S on O's site next to Y on Hf's site in monoclinic HfO2 (P21/c) was studied in r²SCAN (remark: S_O–Y_Hf(+7) may not be converged; S_O(+8) may not be converged; a level of S_O–Y_Hf may be missing), where its binding energy (positive if they attract) (S_O(+8) + Y_Hf(-1) → S_O–Y_Hf(+7)) equals 1.65 eV.